rev-vdW-DF2 gives an ordered monolayer of the carboxylic acid C12H24O3 (R-COOH → RCOO* + H*, R = 11-hydroxyundecyl, H* on a surface anion) on adsorbate-free AlN(10-10) (packing density 2.59 molecules/nm², 2 per supercell) (remark: this kind of calculation missed its lab check) a monolayer thickness (top atom of the uncoated surface to top atom of the molecules, excluding H) of 8.9 Å. DD-PBE0 on HSE06 geometries predicts that a Nb_Hf-Sn_Hf pair in monoclinic HfO2 (charge -2, spin 1/2, about C1 symmetry, nucleus: Sn with 3 O at 2.15 to 2.25 Å, part of the defect, 3.22 Å from the atom with the most spin) (remark: the isotropic part lacks core polarization) has an isotropic ¹¹⁹Sn hyperfine coupling constant A_iso of 203 MHz and an axial component b of the tin-119 hyperfine tensor (A∥ = A_iso + 2b) of -1.74 MHz. DD-r2SCAN predicts that C on O's site next to Zr on Al's site in alpha-Al2O3 (R-3c) (in its lowest form at each charge) (remark: not checked against measurements) has a relaxation volume (charge state +1, electron reservoir at the VBM) of 15.1 Å3, a defect relaxation volume in charge state +1 at EF = E_CBM of 23.2 Å3, a dE_f/dε_∥ ((001) biaxial strain, tension positive, charge state +1, EF = E_VBM) of -412 meV/%, a strain derivative of the defect formation energy for uniaxial stress along [100] (tensile strain positive), charge state +1, EF at the VBM, minimum over defect orientations of -173 meV/% and a maximum strain derivative of the defect formation energy over orientations, uniaxial tension along [100], charge state +1, Fermi level at the VBM of -129 meV/%. LC-ωPBE-D3(BJ)/SMD//B3LYP-D4 gives aqueous OH⁻ attack on the Sn-O bond joining Sn(OH)3 and OSn(OH)2CH3 in a tin-oxo resist cluster model (3 extra explicit H2O, [etchant] = 1 M, hydrolysis pathway) (remark: this method missed its lab check; includes the metal's uptake of water; the metal may hold too few waters; forms with a further bridge, which can be much lower, were left out) a relative Gibbs energy of the pre-reactive complex (25 °C, separated reactants as zero) of -91.0 kJ/mol, a free energy barrier to Sn–O bond breaking measured from the isolated reactants at 25 °C of -54.9 kJ/mol and a Gibbs free energy of the product complex relative to the separated reactants at 25 °C of -72.8 kJ/mol. DD-RSH-CAM + a hydrogenic model with r2SCAN's band mass predicts that an Y_Cd center in zinc-blende CdTe (remark: spin-orbit coupling matters here, and is left out; this method missed its lab check) has a (+1/0) donor level above the valence band of 1.95 eV and a (+1/0) donor level below the conduction band of 0.01 eV. RPBE//rev-vdW-DF2 gives the reaction HCHO* → HCO* + H* on Ru(0001) precovered with 1.9 (MeCp) per nm² (1.59 nm² cell) (remark: not checked against measurements; an adsorbed state may be short-lived) a reaction energy relative to isolated adsorbed species, without coadsorbate interactions of -0.50 eV. PBE0-D3(BJ)//ωB97X-D3(BJ) predicts that the gas-phase dissociation Y(allyl)3 → Y(allyl)2 + allyl (remark: not checked against measurements) has a bond dissociation energy D_0 of 3.02 eV. rev-vdW-DF2 gives the CHCC* → CCC* + H* step on Al-terminated D0₂₃-ZrAl3(110) (remark: not checked against measurements) a reaction energy relative to isolated adsorbed species, without coadsorbate interactions of -0.24 eV. DD-PBE0 on HSE06 geometries gives a Mg_B-H_i pair in BN (F-43m, #216) (charge +1, spin 1/2, about Cs symmetry, nucleus: Mg with 4 N at 1.83 to 1.86 Å, part of the defect, 1.86 Å from the atom with the most spin) (remark: probably depends on the cell's size) a CQ(²⁵Mg) of -12.4 MHz and an integrated spin magnetization in the atom's Voronoi volume of 0.020 electrons. r2SCAN meta-GGA gives polar orthorhombic (Pca21) HfO2 with Gd on 12.5% of the cation sites and F on 6.25% of the anion sites (fully relaxed, single Hf28Gd4O60F4 SQS) (remark: not checked against measurements) an average high-frequency dielectric constant ε∞ of 4.52. binary-encounter-Bethe (BEB) theory on G0W0 levels//ωB97X-D3(BJ) predicts that gaseous ZnBr (name: zinc monobromide) (remark: not checked against measurements) has a total electron-impact ionization cross section at 70 eV of 7.90 Å², a total electron-impact ionization cross section at 100 eV of 7.51 Å², a total electron-impact ionization cross section at 200 eV of 5.99 Å², a total electron-impact ionization cross section at 500 eV of 3.73 Å² and a total electron-impact ionization cross section at 1000 eV of 2.37 Å². ωB97M-V//r2SCAN+rVV10 gives the reaction H2S(g) → SH* + H* (dissociative adsorption; SH goes to the In atom and H to the P atom) at two bonded surface atoms (bare In and bare P) on bare A face of InP(111) reconstructed with 2×2 periodicity (cell cross-section 1.80 nm² parallel to the surface) (remark: not checked against measurements) a precursor-state adsorption energy before reaction (negative = bound) of -0.43 eV and an energy of the product relative to the separated reactants of -1.01 eV. HSE06 hybrid DFT predicts that a Cr_Sn center in rutile SnO2 (total magnetic moment 2 μB for q = 0 and 3 μB for q = -1) (remark: such values missed their lab check) has a Franck–Condon energy EFC in final charge state 0, from the ground-state geometry of initial charge state -1 of 0.84 eV, a S (q = 0, from the q = -1 geometry) of 12, a 1D effective phonon energy ħΩ, charge 0, 0/-1 CCD of 65 meV, a Franck–Condon energy EFC in final charge state -1, from the ground-state geometry of initial charge state 0 of 0.86 eV, a S (q = -1, from the q = 0 geometry) of 13 and a 1D effective phonon energy ħΩ, charge -1, 0/-1 CCD of 64 meV. HSE06 hybrid DFT predicts that a single Ca atom adsorbed on a suspended 2H-WSe2 monolayer (remark: depends on the cell's size; such values missed their lab check) has a (0/-1) acceptor level above the valence band of 2.32 eV, a (0/-1) acceptor level below the conduction band of -0.25 eV and an absolute (0/-1) transition level (vacuum level = 0) of -3.15 eV. DFT (PBEsol) predicts that a Zn_Pt-V_Pt pair in fcc Pt (at the energy minimum of the migration path) (remark: a rival form or path lies close; this method missed its lab check) has a relaxation volume ΔV_rel of -8.5 Å3. r2SCAN-D4//ωB97X-D3(BJ) gives the gas-phase protolysis Ta(CH3)3(OH)Cl + H2O → Ta(CH3)3(OH)2 + HCl (remark: the same calculation in ωB97M-V missed its lab check on transition metals' reaction enthalpies) a 298 K reaction enthalpy of 17.0 kJ/mol. r2SCAN meta-GGA gives a free-standing 0.56 nm diameter [2-1-10] nanowire of Cu2Al3 (P-3m1, #164) (wire stoichiometry Al4Cu3, 7 atoms in the 1D unit cell) a DOS at EF of 0.314 states/(eV atom). HSE06 hybrid DFT gives a N_O-Ta_Hf pair in ordered Hf0.5Zr0.5O2 (Pc, #7) (polar orthorhombic phase, Hf and Zr in alternate (001) planes, charge -1, spin 1/2, on the O site with 2 Hf and 2 Zr at a mean 2.19 Å, about C1 symmetry, nucleus: O with 1 Hf at 2.01 Å, 1 Ta at 2.14 Å and 1 Zr at 2.15 Å, 2.14 Å from the atom with the most spin) a ¹⁷O isotropic hyperfine coupling constant of 0.44 MHz, an anisotropic ¹⁷O hyperfine coupling constant b (A∥ = a + 2b) of -3.15 MHz, a ¹⁷O nuclear quadrupole coupling e²Qq/h of 2.18 MHz, an EFG asymmetry (Vxx − Vyy)/Vzz of 0.47, an integrated spin magnetization in the atom's Voronoi volume of 0.039 electrons and a site-projected net spin of p character (PAW sphere) of 0.005 electrons. r2SCAN meta-GGA predicts that an extra Li atom in amorphous Ni55W45 (relaxed from the largest voids, mean over sites) (remark: not checked against measurements; a learned potential made the glass) has an incorporation energy with respect to bulk Li of 0.77 eV. LAK on r2SCAN geometries predicts that the 60 Ga atoms in amorphous Ga-Zn oxide (Ga:Zn = 5:1) (defect-free, quenched sample 6) (remark: such values missed their lab check; a learned potential made the glass) has an average magnitude of the ⁷¹Ga quadrupole coupling constant C_Q over all Ga atoms of 15.6 MHz, a ⁷¹Ga QCC C_Q (mean magnitude over the 43 atoms with oxygen coordination number 4) of 16.4 MHz, a ⁷¹Ga QCC C_Q (mean magnitude over the 14 atoms with oxygen coordination number 5) of 12.1 MHz and a ⁷¹Ga QCC C_Q (mean magnitude over the 3 atoms with oxygen coordination number 6) of 19.6 MHz. r2SCAN-D4//ωB97X-D3(BJ) predicts that an intermediate of the gas-phase ligand exchange Ni(acac)2 + Al(CH3)2Cl → Ni(acac)Cl + Al(acac)(CH3)2 (triplet, with both the old and the new bonds; acac: acetylacetonate) (remark: not checked against measurements; a ground state's spin is unsure) has a ΔH_298 with respect to the isolated reactants of -153.5 kJ/mol. RPBE predicts that the Ge_2Si≡Ge• defect near the interface of SiO2 on unstrained Si0.25Ge0.75(001) (0.5 Å into the Si0.25Ge0.75 from interface 2, total charge 0, reaction: Ge• + HF → Ge-F + H) (remark: one path at one site in one model; a route with other bond changes is lower; not checked against measurements) has an Ea,fwd of 1.92 eV and a reverse barrier of 0.29 eV. optB88-vdW on rev-vdW-DF2 geometries predicts that an ordered monolayer of the carboxylic acid C19H38O2 (R-COOH → RCOO* + H*, R = octadecyl, H* on a surface anion) on adsorbate-free RuO2(110) (packing density 5.1 molecules/nm², 2 per supercell) (remark: not checked against measurements; r2SCAN+rVV10's magnetism here may be an artefact; not every molecule is bonded to the surface; protons moved, so the layer isn't quite the equation's product; without spin, though the layer may be magnetic) has an average reaction energy per adsorbate (uncoated surface and gas as reference, negative = favourable) of -3.88 eV. rev-vdW-DF2 gives the reaction Al(N(CH3)2)3* + Ti(CH3)Cl3* → Al(N(CH3)2)3Cl* + Ti(CH3)Cl2* on Al-terminated Al3Ti(110) (remark: this method puts whole depositions too far uphill) a reaction energy relative to isolated adsorbed species, without coadsorbate interactions of 0.54 eV. PBEsol ΔSCF on r2SCAN+rVV10 geometries predicts that a Co atom (in C2CoNO3; bonded to N and 2 C, and to N of the surface) of the adsorbed product of the step Co(CO)3(NO) → Co(CO)2(NO)* + CO on NH2/NH-terminated β-Si3N4(0001) with 6.0 NH2 nm⁻² and 6.0 NH nm⁻² (coverage = 0.67/nm2) (remark: its lab check passed, but had no case like this; its calibration, in a metal, may not carry over; the product may have lower forms; less sure, as electrons probably drifted into a level that the hole pulls down; less sure for a transition metal in a compound) has a binding energy Eb of the cobalt 2p3/2 level with respect to the vacuum level of the surface without adsorbates (calibrated to one measured line) of 784.53 eV. binary-encounter-Bethe (BEB) theory on G0W0 levels//ωB97X-D3(BJ) predicts that gaseous BH(AsH3) (name: (arsine)hydridoboron) (remark: not checked against measurements; a ground state's spin is unsure; a species has a lower, rearranged form) has a Maxwellian electron-impact ionization rate coefficient at Te = 2 eV of 8.9e-16 m³/s, a Maxwellian electron-impact ionization rate coefficient at Te = 3 eV of 4.5e-15 m³/s, a Maxwellian electron-impact ionization rate coefficient at Te = 5 eV of 2e-14 m³/s and a Maxwellian electron-impact ionization rate coefficient at Te = 10 eV of 7.8e-14 m³/s. HSE06 hybrid DFT predicts that an Au_C center in diamond (C) (charge +2, spin 1/2, about C3v symmetry, nucleus: C with 4 C at 1.52 to 1.54 Å, 5.46 Å from the atom with the most spin, mean of 3 alike) has an isotropic ¹³C hyperfine coupling constant of 8.04 MHz, an anisotropic ¹³C HFC A_aniso (A∥ = A_iso + 2A_aniso) of 1.33 MHz, an integrated spin magnetization in the atom's Voronoi volume of 0.009 electrons, a local s-channel spin population (PAW-sphere projection) of 0.001 electrons and a site-projected net spin of p character (PAW sphere) of 0.006 electrons. r2SCAN meta-GGA gives vacancy-assisted iridium migration in Ti2CN (I41/amd, #141) (ordered alloy, substitutional on the Ti site, paired with a Ti vacancy) a QB(Ir, TS) from Bader charge analysis of 0.44 e, a μ(Ir) at the transition state of 0 μ_B, a saddle-point relaxation volume of 7.1 Å3, a shortest Ir-C interatomic distance at the saddle point of 1.98 Å, a shortest Ir-N interatomic distance at the saddle point of 2.11 Å and a shortest Ir-Ti interatomic distance at the saddle point of 2.53 Å. r2SCAN-D4/SMD//B3LYP-D4 gives the aqueous cleavage of the Si-O bond of Si(OH)F2-OH by F⁻ with NH4⁺ (associative reaction path, 1 M etchant as a preformed complex, 3 added explicit waters) (remark: this method missed its lab check) a relative Gibbs energy of the pre-reactive complex (25 °C, separated reactants as zero) of -6.9 kJ/mol, a Gibbs energy of activation Δ‡G for TS1 measured from the isolated reactants (formation of the Si-F bond, 25 °C) of 14.6 kJ/mol, a Gibbs free energy of the first intermediate (adduct) relative to the separated reactants at 25 °C of -14.9 kJ/mol, a ΔG(IM2) relative to isolated reactants (adduct, T = 25 °C) of 30.7 kJ/mol, a ΔG(TS3, Si–O cleavage + H transfer) vs. separated reactants at 25 °C of 29.5 kJ/mol and a Gibbs free energy of the product complex relative to the separated reactants at 25 °C of 9.4 kJ/mol. BEEF-vdW on rescaled rev-vdW-DF2 geometries gives interstitial Cl in the subsurface of Co/Si-terminated CoSi(100) (1.3 Cl nm⁻², minimum-energy site for 2.15 Å ≤ depth ≤ 4.3 Å) (remark: the same calculation in rev-vdW-DF2 missed its lab check on pure metals; the clean slab may be magnetic; metastable, as a structure with a displaced host atom lies over 1 eV lower) an energy change on inserting one Cl atom into the solid from gaseous HCl with evolution of ½ H2 gas (negative if energy is released) of 8.75 eV. RPBE gives Au diffusion along the coincidence interface of Ir(111) with O-terminated α-quartz SiO2(0001) (matched at 13:4 surface cells, rotated by 13.9°, SiO2 strained by -0.4% and -0.4%) (remark: the same calculation in r2SCAN missed its lab check; an idealized interface) a ΔE for moving the solute from its most stable bulk Ir site to the segregation site (negative = downhill) of -1.54 eV. PBEsol on HSE06 geometries gives Si on Y's site next to interstitial H in cubic Y2O3 (Ia-3) (charge +1, spin 1/2, on the Y site with 6 O at a mean 2.28 Å, about C1 symmetry, nucleus: Si with 3 O at 1.66 to 1.67 Å, part of the defect and with the most spin) (remark: this charge is never the stable one; the isotropic part lacks core polarization) an isotropic part of the ²⁹Si hyperfine tensor of -818 MHz and a ²⁹Si anisotropic HFCC A_aniso (A∥ = A_iso + 2A_aniso) of -43.0 MHz.